Calculated properties

| Compound | System | Method | Remark | log10 of the defect diffusivity in cm²/s, charge +2, 100 °C | log10 of the defect diffusivity in cm²/s, charge +2, 200 °C | log10 of the defect diffusivity in cm²/s, charge +2, 300 °C | log10 of the defect diffusivity in cm²/s, charge +2, 400 °C |
|---|---|---|---|---|---|---|---|
| a-InGaZnO4 containing one V_O | number of atoms: 168, sample index: 6 | DD-PBE0 + transition-state theory with r²SCAN prefactors | a learned potential made the glass; not checked against measurements | -20.1 | -16.0 | -13.5 | -11.8 |